DFT results

## trigonal Ti₅NbC₂N₄ (space group P3m1), neutral vacant Ti site (site 4 of 5), 48-atom supercell
DFT (r2SCAN) results
remark: doubtful: the cells may differ in a second way, such as a distortion that only some of them made, so their differences needn't come from the stated change
largest shift of a host atom: 0.124 Å

## tetragonal LaAu₃In₄ (space group P4/mmm), neutral In interstitial, 32-atom supercell
DFT (r2SCAN) results
largest shift of a host atom: 2.684 Å